At the DFT (r2SCAN) level, the He interstitial in Ta (tantalum) in P4_2/mnm (another low-energy configuration, He with 4 neighboring Ta, 1.83 Å from the closest Ta site of the perfect crystal) shows a He vibrational energy ħω (lowest of three modes, frozen host lattice) of 36 meV, a ħω_2 of He in the frozen host (ω_1 ≤ ω_2 ≤ ω_3) of 39 meV and a vibrational quantum hν of He in a rigid host (stiffest of three modes) of 75 meV.